Calculated properties

| Compound | Space group | System | Theory | Result |
|---|---|---|---|---|
| LaRhPdSi2 | No. 119 | neutral Si_i center, 25-atom host supercell | TM | density of electronic states g(E) within roughly 0.4 eV on either side of the Fermi level 0.540 states/eV per atom |
| (110) NaCl-type plutonium monotelluride surface | - | 6.5 Å thick | HSE06 | calculated electronic band gap 0.0 eV |
| (001) Pd8InGa2 surface | No. 71 | 6.1 Å thick | r²SCAN+SOC | density of electronic states g(E) within roughly 0.2 eV on either side of the Fermi level 0.511 states/eV per atom |
| ScRh3Si7 | R-3c | As substituting for Si (8-fold site), 1 in 28 | r2SCAN | energy of substitution 1.1 eV |